{"formula": "La4 P3 Se1", "sg": "Cmmm, No. 65", "xc": "r²SCAN+rVV10", "elastic shear modulus [GPa]": 47.0, "modulus of elasticity in tension [GPa]": 118, "Poisson's ratio ν": 0.25, "ρ_calc [g/cm^3]": 5.45, "B [GPa]": 78.7, "universal anisotropy factor AU": 0.95}
{"formula": "Ga4 Ir2 Rh1 Sr1", "sg": "R3̄m, No. 166", "xc": "r²SCAN", "CIE L*": 78, "color coordinate a*": -3, "CIELAB b*": 9, "chroma C*": 9}